Q: What does r²SCAN+rVV10 give for Mg4Sc4O3 [#216]?
A: The highest nuclear quadrupole resonance frequency of ⁴⁵Sc is 12.46 MHz.